TM predicts that Pt7Pd (Fm-3m) has a calculated band gap Eg of 0.00 eV.
rVV10 predicts that AlAsSiSe (P3m1) (-1% uniaxial strain along [11-20]) has a mean atomic volume of 24.5 Å3/atom.
DFT-HSE06 predicts that In4Ga2P3As3 (P3m1) (at 3 GPa) (remark: without LO-TO splitting) has a highest-frequency Γ mode without LO–TO splitting of 386 cm-1.
HISS+SOC gives AuCuHgGeS4 (I-4) a calculated minimum direct band gap of 1.211 eV and a harmonic mean of the directional hole effective masses of 0.367 mₑ.
DFT-r2SCAN predicts that Pb2Hg2ZnS5 (I-4m2) (on the lattice of Cd2Hg2ZnS5) has a calculated band gap Eg of 0.89 eV.
AM05 gives CaSiTeO6 (P-6c2) (+4.5% uniaxial strain along [0001], other dimensions held) a calculated band gap Eg of 3.35 eV.
optB88-vdW predicts that MgHfPd2 (Fm-3m) has a mean atomic volume of 17.3 Å3/atom.
DFT-PBEsol predicts that InGaAl4P2As4 (Cm) (+1% biaxial strain in the (100) plane) (remark: without LO-TO splitting) has a highest-frequency Γ mode without LO–TO splitting of 419 cm-1.
DFT-HSE06 predicts that Ba2CuAuO4 (P4/mmm) has a calculated band gap Eg of 0.00 eV.
DFT-r2SCAN gives ordered In0.25Ga0.75As0.5Sb0.5 (R3m) (+3% biaxial strain in the (11-20) plane) a strain energy of 17.28 meV atom⁻¹ and a half-trace of the in-plane stress tensor (compression negative) of 3.222 GPa.
HISS gives Ti2Co3NiAl6 (I4mm) (at 6 GPa) a calculated band gap Eg of 0.00 eV.
DFT-PBEsol predicts that Ge3C (P-3m1) has a stiffness matrix element C33 of 229.3 GPa, a stiffness matrix element C44 of 45.57 GPa, a polycrystalline Poisson's ratio ν (Hill average) of 0.253, an isotropic aggregate VP of 5.122 km s⁻¹, a transverse wave speed cT in a polycrystalline solid of 2.947 km s⁻¹ and a Debye temperature from elastic constants of 376.1 K.
DFT-PBEsol predicts that ordered Sn0.25Si0.75O2 (Cmmm) (remark: without LO-TO splitting) has a highest-frequency Γ mode without LO–TO splitting of 892 cm-1.
DFT (LDA) gives Ga3P2As (I-4m2) (on the lattice of Al3P2As) a calculated band gap Eg of 1.27 eV.
vdW-DF3-opt2 gives La4Hg3Ga (R-3m) a mean atomic volume of 28.3 Å3/atom.
r2SCAN+D3(BJ)-ATM gives Ga3SnCN3 (Pm) a mean atomic volume of 12.5 Å3/atom.
DFT-r2SCAN predicts that EuGe2-type BaSi2 (-1.5% biaxial strain in the (10-10) plane) has a lowest ω_opt(Γ) (< 0 if imaginary) of 142.2 cm-1.
DFT-PBEsol predicts that MgCd2Hg2Te5 (R3m) (+2% biaxial strain in the (0001) plane) has a mean atomic volume of 34.9 Å3/atom.
DFT (LDA) gives Cu4Al (C2/m) an E_form of -0.19 eV/atom.
HSE06+D3(BJ) predicts that 3R-TaS2 (R3m) (+1% biaxial strain in the (0001) plane) has a lowest ω_opt(Γ) (< 0 if imaginary) of 244.1 cm-1.
DFT-PBEsol predicts that ZrGe2O6 (P-31m) (+2.25% shear strain between [11-20] and [0001]) has a lowest ω_opt(Γ) (< 0 if imaginary) of 172.1 cm-1, an average ε∞ of 4.713 and a static refractive index n(0) averaged over directions of 2.171.
DFT-r2SCAN predicts that NbSi (P213) has a density of 6.262 g/cm³, a mean nearest-neighbour (NN) spacing of 2.556 Å, a lattice constant a of 5.044 Å and a mean distance d_avg of the 13 nearest atoms from the Si site of 2.895 Å.
DFT-PBEsol predicts that CaSbNO2 (Ima2) has a mean atomic volume of 12.5 Å3/atom.
WC gives Ti2V3Ni (R-3m) a N(E) within ~0.2 eV of EF of 0.967 states/eV per atom.